Calculated properties

[DFT-LDA] BN, isolated sheet: ionization potential (IP) = 6.2 eV
[PBE0@PBE] SnSiC2 (space group P3m1), (11-20) surface, 6.7 Å film: computed lowest direct bandgap = 2.204 eV
[DFT (PBE)] Mg2Sb3 (space group P-3m1), (11-20) surface, 4.8 Å film: surface energy = 0.4 J/m²
[PBE+D3] MgSeO4 (space group Cmcm, orthorhombic) (remark: doubtful: it includes the strain energy of another functional's geometry): formation energy = -1.5 eV/atom; vs measured: MgSeO4 (phase not stated): formation enthalpy = -968.51 kJ/mol (298 K)
[WC] VNiSi (space group F-43m): magnetization M = 0.3 Bohr magnetons per atom
[MACE-MPA-0 (machine-learned potential)] wurtzite AlP (space group P63mc), (11-20) surface, 9.7 Å film: surface energy = 0.8 J/m²
[HSE06 hybrid DFT] Cu2S (space group P43212), (001) surface, 10.4 Å film: computed lowest direct bandgap = 2.186 eV; vs measured: Cu2S (γ (chalcocite), P21/c): smallest direct gap = 1.83 eV (film, 300 K, transmission and reflection)
[DFT (PBEsol)] RuRhGa2 (space group Fm-3m): density of states within about 0.4 eV of the Fermi energy = 0.343 states/eV per atom
[DFT (PBE)] TiVGe2(100) surface (space group Imm2, orthorhombic), 8.0 Å thick film: computed band gap = 0.0 eV
[optB86b-vdW] ReWMo2P4I4 (space group Pm, monoclinic): cell volume per atom = 22 Å³ per atom
[PET-OMAD-S (machine-learned potential)] TaNb2MoAs8 (space group Cm, monoclinic): formation energy = -0.5 eV/atom
[DFT (PBEsol)] TaNbW2S5O3 (space group Cm): cell volume per atom = 16 Å³ per atom